Computed values

At the HSE level, an O vacancy with added Cl near the interface of Al2O3 on cation-terminated In0.5Ga0.5As(001) (0.1 Å into the In0.5Ga0.5As from interface 1, the upper cation-terminated (001) face of In0.5Ga0.5As against Al2O3) (remark: one site in one model; includes a wider rearrangement of the stack; its depth differs with its charge; not checked against measurements) shows a binding energy of Cl relative to a free Cl atom (positive if bound), charge state 0 before and after binding of 1.62 eV and a binding energy of Cl relative to a free Cl atom (positive if bound), charge state -1 before and after binding of 4.36 eV.